compound & space group & system & functional & remark & result \\
\hline
molybdenum monocarbide (MoC) & P-6m2 & Bi impurity, rich limits from the elemental reference phases or the onset of spontaneous vacancy formation, neglecting secondary compound phases & optB86b-vdW on r²SCAN geometries & the same calculation in r2SCAN missed its lab check; this route is in doubt & equilibrium activation energy for diffusion by the Mo vacancy mechanism, relative to its most stable site (Mo-rich limit) 8.35 eV; equilibrium activation energy for diffusion by the Mo vacancy mechanism, relative to its most stable site (C-rich limit) 7.90 eV \\
molybdenum mononitride (MoN) & Pnma & Fe impurity, rich limits from the elemental reference phases or the onset of spontaneous vacancy formation, neglecting secondary compound phases & DFT-r2SCAN & this method missed its lab check; the perfect host can distort, which makes this less sure; this route is in doubt & equilibrium activation energy for diffusion by the Mo vacancy mechanism, relative to its most stable site (Mo-rich limit) 3.25 eV; equilibrium activation energy for diffusion by the Mo vacancy mechanism, relative to its most stable site (N-rich limit) 2.22 eV \\
molybdenum hemicarbide (Mo2C) & Pbcn & In impurity, rich limits from the elemental reference phases or the onset of spontaneous vacancy formation, neglecting secondary compound phases & DFT-r2SCAN & this method missed its lab check & equilibrium activation energy for diffusion by the Mo vacancy mechanism, relative to its most stable site (Mo-rich limit) 4.96 eV; equilibrium activation energy for diffusion by the Mo vacancy mechanism, relative to its most stable site (C-rich limit) 4.70 eV \\
trimolybdenum silicide (Mo3Si) & Pm-3n & Pt impurity, rich limits from the elemental reference phases or the onset of spontaneous vacancy formation, neglecting secondary compound phases & DFT-r2SCAN & this method missed its lab check; this route is in doubt & equilibrium activation energy for diffusion by the Mo vacancy mechanism, relative to its most stable site (Mo-rich limit) 5.76 eV; equilibrium activation energy for diffusion by the Mo vacancy mechanism, relative to its most stable site (Si-rich limit) 3.57 eV \\
moly disilicide (MoSi2) & I4/mmm & Re impurity, rich limits from the elemental reference phases or the onset of spontaneous vacancy formation, neglecting secondary compound phases & RPBE on r²SCAN geometries & the same calculation in r2SCAN missed its lab check; may not be converged with the cell's size; this route is in doubt & equilibrium activation energy for diffusion by the Mo vacancy mechanism, relative to its most stable site (Mo-rich limit) 9.42 eV; equilibrium activation energy for diffusion by the Mo vacancy mechanism, relative to its most stable site (Si-rich limit) 8.04 eV \\